At the BEEF-vdW level, Fe substituting for In in CuAu-ordered CuInS2 (space group P-4m2) (1 in 8) (remark: doubtful: it includes the strain energy of another functional's geometry) shows a ΔE$_{sub}$ of 0.73 eV.
According to r²SCAN, neutral antisite Zn on the Pd sublattice (site 4 of 4) in Bi$_2$Pd$_9$Zn (space group P4/mmm) (24-atom cell) has a near-Fermi-level density of states (DOS, window half-width ≈ 0.4 eV) of 0.372 states/eV per atom.
At the optB88-vdW level, Zr substituting for Y (6-fold site) in Y8CP3Se3 (space group R-3m) (1 in 16) shows a near-Fermi-level density of states (DOS, window half-width ≈ 0.4 eV) of 0.490 states/eV per atom.
At the r²SCAN+D3(BJ) level, the (10-10) surface of CdHgS2 (space group R-3m) (4.7 Å film) shows a surface energy per unit area of 0.69 J/m².
At the r²SCAN+SOC level, a neutral missing Ta atom (next to 8 Rh and 4 Ta) in IrRh$_2$Ta$_3$ (space group P4/mmm) (24-atom cell) shows a near-Fermi-level density of states (DOS, window half-width ≈ 0.4 eV) of 0.712 states/eV per atom.
At the vdW-DF2 level, S$_2$Sc$_6$SeTe$_3$ (space group C2/m) shows a near-Fermi-level density of states (DOS, window half-width ≈ 0.4 eV) of 0.535 states/eV per atom.
At the r²SCAN level, F$_6$MoNi (space group R-3) shows a highest spin magnetic moment among all atomic sites of 1.732 μB.
At the vdW-DF3-opt1 level, S substituting for Cl in melanothallite (Cl$_2$Cu$_2$O) (12.5% S) shows a near-Fermi-level density of states (DOS, window half-width ≈ 0.4 eV) of 0.614 states/eV per atom.
According to HSE06, the (100) surface of GaIr$_2$SiY (space group P4/nmm) (6.1 Å film) has a near-Fermi-level density of states (DOS, window half-width ≈ 0.2 eV) of 0.333 states/eV per atom.
At the BEEF-vdW level, β-Cu$_4$Ti shows a near-Fermi-level density of states (DOS, window half-width ≈ 0.4 eV) of 0.437 states/eV per atom.
At the PET-OMat-S (machine-learned potential) level, the (001) surface of Cr2Pd6Ni (space group Fmmm) (11.6 Å film) (remark: not the ground state) shows a surface energy per unit area of 1.74 J/m².
At the r²SCAN+D3(BJ) level, a neutral O vacancy (site 2 of 2) in K2SnTeO6 (space group R3) (30-atom cell, from the pure elements) shows a defect formation enthalpy ΔH$_f$ of 3.18 eV.